Simulation summary

Calculations on the (0001) surface of InSn3 (P63/mmc) (5.5 Å film) with PBEsol yield a WF of 4.3 eV.